With r2SCAN, we obtain for a Ti atom occupying an In lattice site (Ti$_\text{In}$) in cubic InP (F$\bar{4}$3m) (charge +1, atom: P with 1 Ti at 2.40 Å and 3 In at 2.61 Å, 2.4 Å from the defect) a net Bader charge on P in the ground state of -0.98 e and a Δq$_{Bader}$(P) relative to the pristine bulk of -0.16 e.